Calculated properties

Crystal & Symmetry & System & Method & Remark & Result \\
\hline
low-density amorphous InGaZnO$_4$ (5.53 g/cm³) & - & O atom (bonded to 3 In and 1 Zn at 1.98 to 2.25 Å), sample 5, generated by quenching, no defect introduced & DFT-r2SCAN & such values missed their lab check; a learned potential made the glass & quadrupole coupling C_Q of ¹⁷O 1.52 MHz; field-gradient asymmetry η 0.75 \\
c-In$_2$O$_3$ & - & sulfur replacing oxygen, net spin moment: 0 μB for charge +4, 1 μB for charge +3, metastable defect configuration for charge +4 & HISS & the same atoms are lower as another defect; a lower electronic state was found; one charge is never the lowest (negative U); such values missed their lab check & relaxation energy (charge +4, from the geometry of charge +3) 2.51 eV \\
baddeleyite-type HfO$_2$ & - & aluminum replacing hafnium, charge 0, spin 1/2, about C1 symmetry, nucleus: O with 3 Hf at 2.03 to 2.16 Å, 2.94 Å from the atom with the most spin & DFT-HSE06 & a lower, rearranged state exists & isotropic ¹⁷O hyperfine coupling a -3.75 MHz; axial ¹⁷O hyperfine coupling b (A∥ = a + 2b) -4.12 MHz; quadrupole coupling eQVzz/h of ¹⁷O -0.98 MHz; field-gradient asymmetry η 0.70; net spin on the atom (in its Voronoi cell) 0.022 electrons; net s spin on the atom (in its PAW sphere) 0.001 electrons \\
GaCl(NH$_3$) → GaCl + NH$_3$ (gas phase) & - & - & PBE0-D3(BJ)//ωB97X-D3(BJ) & not checked against measurements & bond dissociation energy at 0 K 0.42 eV \\
complexation of aqueous [Ta(O$_2$)(OH)$_3$(H$_2$O)$_2$] by H$_2$O$_2$ to form [Ta(O$_2$)$_2$(OH)(H$_2$O)$_3$] with loss of H$_2$O & - & ligand, in any protonation state: peroxide & r²SCAN-D4/SMD//B3LYP-D4 with 12 explicit outer waters & not checked against measurements, and ωB97M-V/SMD's mean absolute error on binding constants is 1.8 log units & log10 of the equilibrium constant at 25 °C 6.2 \\
hexagonal La$_2$O$_3$ & P$\bar{3}$m1, #164 & carbon replacing oxygen, energetically preferred configuration in each charge state & DFT-r2SCAN & the supercell may bias an open shell's anisotropy; not checked against measurements & slope of the formation energy with tensile biaxial strain in the (001) plane (charge -1, Fermi level at the valence band top) -68 meV/%; slope of the formation energy with tensile strain under uniaxial stress along [100] (charge -1, Fermi level at the valence band top) -13 meV/% \\
a-SiO$_2$ with 4.1 OH/nm² & - & etch step (*O)3SiF + HF(g) → (*O)2SiF2 + *OH (HF breaking the Si-O back bond), initial bond lengths at one Si site: Si–F 1.58 Å, Si–O 1.60, 1.61, 1.63 Å, cell area 1.45 nm² & r²SCAN+rVV10 & one patch of a glass that a learned potential made; one site of one small amorphous model; the reference surface relaxed to a lower form; the surface is metastable, as it has a lower form & length of the new Si-F bond in the product 1.58 Å; length of the new O-H bond in the product 0.97 Å \\
cubic BAs & F$\bar{4}$3m, #216 & APB on (110), after in-plane rigid-body translation from the ideal structure, free electron concentration 2×10²⁰ cm⁻³ & LDA on r²SCAN geometries & not checked against measurements & fault energy 276 mJ/m² \\
the reaction BN(CH3)2* → N(CH3)2* + B* on W(110) & - & - & optB88-vdW//rev-vdW-DF2 & not checked against measurements & reaction energy (each species adsorbed separately) 0.47 eV \\
near-interface C dangling bond with three Si back-bonds at SiO$_2$/4H-SiC(1$\bar{1}$00) & - & 1.4 Å deep in the 4H-SiC, measured from interface 2 & DFT-HSE06 & one site in one model; one charge is only metastable; this method failed its lab check & vertical level above valence band of 4H-SiC (charge +1 to 0) 0.23 eV; relaxation energy after the vertical transition (charge +1 to 0) 0.42 eV; mass-weighted displacement ΔQ between the charge states (+1/0) 1.0 amu^½ Å \\
gaseous C2H5I & - & name: iodoethane & r²SCAN-D4//ωB97X-D3(BJ) & this method's mean absolute error is over its lab check's limit & vertical ionization energy 9.18 eV \\
surface reaction SiCl$_2$CH$_3$_ads → CH$_3$_ads + SiCl$_2$_ads on Mo$_3$Si(110), Si termination & - & - & RPBE//rev-vdW-DF2 & - & activation barrier from the adsorbed reactant 1.14 eV \\